First-principles data

formula & space group & theory & remark & enthalpy of mixing ΔH_mix from the P63mc end members AlSb and GaSb [meV atom⁻¹] \\
\hline
ordered Al₀.₅Ga₀.₅Sb & P3m1, trigonal & PBE0 & doubtful: it includes the strain energy of another functional's geometry & 2.100 \\